DFT results

Sr5Rh2Bi (space group I4/mcm); r²SCAN; ⟨q_Bader⟩(Sr) 1.20 e; ⟨q_Bader⟩(Rh) -1.94 e; ⟨q_Bader⟩(Bi) -2.11 e
Ru4H3BC12O12 (space group Cm); r2SCAN+rVV10; ⟨q_Bader⟩(Ru) 0.63 e; ⟨q_Bader⟩(H) -0.39 e; ⟨q_Bader⟩(B) 0.49 e; ⟨q_Bader⟩(C) 1.02 e; ⟨q_Bader⟩(O) -1.18 e
Ba2Pt3Zn5 (space group Ibam); r²SCAN; ⟨q_Bader⟩(Ba) 1.29 e; ⟨q_Bader⟩(Pt) -1.16 e; ⟨q_Bader⟩(Zn) 0.18 e
Mn3FeIr12 (space group P4/mmm); r²SCAN; ⟨q_Bader⟩(Mn) 1.03 e; ⟨q_Bader⟩(Fe) 0.91 e; ⟨q_Bader⟩(Ir) -0.33 e
TiPd2Zn (space group Pmmn); r²SCAN; ⟨q_Bader⟩(Ti) 1.51 e; ⟨q_Bader⟩(Pd) -0.83 e; ⟨q_Bader⟩(Zn) 0.16 e
Ba2PrSbO6 (space group R-3); r²SCAN; ⟨q_Bader⟩(Ba) 1.58 e; ⟨q_Bader⟩(Pr) 2.18 e; ⟨q_Bader⟩(Sb) 3.04 e; ⟨q_Bader⟩(O) -1.40 e
Sc4In3Ga (space group P4/mmm); r²SCAN; ⟨q_Bader⟩(Sc) 1.28 e; ⟨q_Bader⟩(In) -1.22 e; ⟨q_Bader⟩(Ga) -1.47 e
K2PbSeS (space group P21/m); r2SCAN+rVV10; ⟨q_Bader⟩(K) 0.81 e; ⟨q_Bader⟩(Pb) 0.69 e; ⟨q_Bader⟩(Se) -1.09 e; ⟨q_Bader⟩(S) -1.22 e